Within RPBE//rev-vdW-DF2, the reaction Al(C2H5)Br* → Al(C2H5)* + Br* on Al-terminated γ-TiAl(110) (remark: this method puts whole depositions too far uphill) is found to have a reaction energy relative to isolated adsorbed species, without coadsorbate interactions of 0.05 eV.

An O atom (of a hydroxyl; neighbours Zn at 1.95 Å (which has 3 O), In at 2.13 Å (4 O); H at 0.974 Å; 0.97 Å from the defect) at an O vacancy holding two H (charge +2; as one H on metal and a hydroxyl; the missing O was bonded to 2 In and 1 Ga; nearest metals Ga at 1.7 Å, In at 2.0 Å, In at 2.3 Å, In at 3.6 Å and Zn at 4.6 Å) in amorphous InGaZnO4 with a low mass density of 4.75 g cm⁻³ was studied in LAK ΔSCF on r2SCAN geometries (remark: a learned potential made the glass; without the cell's charged background, about 0.2 eV higher per unit of positive charge), where its EB(O 1s) − ⟨EB(O 1s, defect-free film)⟩ equals 1.80 eV.

Within LC-ωPBE-D3(BJ)/SMD//B3LYP-D4, Si–O bond cleavage in SiF3-OB(OH)3⁻ (borosilicate glass cluster model) by HF in aqueous solution (associative pathway, 3 additional explicit waters, etchant concentration 1 mol/L) (remark: this method missed its lab check) is found to have a ΔG‡ at 25 °C (maximum rise in G from the reactants or any prior minimum) of 27.0 kJ/mol and a log10 of the Eyring rate constant per bond (s⁻¹) at 25 °C and 1 M etchant of 8.1.

an adlayer of dmap on Si-terminated NiSi2(111) (1.15 nm² cell, dmap: 1-dimethylamino-2-propoxide) was studied in rev-vdW-DF2 (remark: not checked against measurements), where its average formation energy per adsorbate at a coverage of 0.9 nm⁻², relative to gas-phase CH4, H2O, NH3 and H2 equals 2.63 eV, its average formation energy per adsorbate at a coverage of 1.7 nm⁻², relative to gas-phase CH4, H2O, NH3 and H2 equals 2.64 eV, its average formation energy per adsorbate at a coverage of 2.6 nm⁻², relative to gas-phase CH4, H2O, NH3 and H2 equals 2.79 eV, its average formation energy per adsorbate at a coverage of 3.5 nm⁻², relative to gas-phase CH4, H2O, NH3 and H2 equals 3.12 eV, its average formation energy per adsorbate at a coverage of 4.3 nm⁻², relative to gas-phase CH4, H2O, NH3 and H2 equals 3.43 eV and its average formation energy per adsorbate at a coverage of 5.2 nm⁻², relative to gas-phase CH4, H2O, NH3 and H2 equals 3.80 eV.

Within HSE06-D3(BJ)//r2SCAN+rVV10, tricarbonyl(trimethylenemethane)ruthenium adsorbed on a full inhibitor layer of benzoic acid (bound by PhCOOH + OH* → C7H5O2* + H2O; 0.7 per nm²) on methylated amorphous SiO2 (a model of SiOCH), with 2.8 Si-CH3 and 1.4 OH per nm² (1.45 nm² cell) (remark: not checked against measurements; one patch of a glass that a learned potential made; the slab may have a lower form) is found to have a molecular adsorption energy, E(surface + molecule) − E(surface) − E(molecule) of -0.68 eV.

Within DFT-PBEsol, the band of the Si-H stretch of SiH bonded to two Cl and Si (one mode per cell) at the reacting site after the step SiH2Cl2(g) → SiHCl2* + H* (at the two atoms of one dimer (bare Si and bare Si)) on clean Si0.25Ge0.75(001)-2×1 (computational cell 2.5 nm² in area) (remark: not checked against measurements; the product may have lower forms; rough, from few k-points) is found to have an IIR per cell (in-plane, x + y) of 150 km/mol.

Within r2SCAN on HSE06 geometries, a H interstitial neighboring B substituting for Ge (H_i–B_Ge) in zincblende SiGe (an ordered alloy, charge -1, spin 1/2, about C3v symmetry, nucleus: Si with 4 Ge at 2.40 Å, 8.09 Å from the atom with the most spin, mean of 3 alike) (remark: this charge is never the stable one; probably depends on the cell's size; the isotropic part lacks core polarization) is found to have a Si-29 contact hyperfine constant of -20.0 MHz and an anisotropic HF interaction constant b for ²⁹Si (defined by A∥ = a + 2b) of -0.79 MHz.

Within HSE06 ΔSCF on r2SCAN+rVV10 geometries, a surface Hf atom (bonded to 7 O; 1.5 Å below the surface's top heavy atom; one of 4 alike) of hydroxylated monoclinic HfO2(001), with 7.6 bridging OH per nm² (remark: its lab check passed, but had no case like this; less sure for a transition metal in a compound) is found to have a ΔBE(Hf 4f7/2) vs. the substrate peak of 0.15 eV.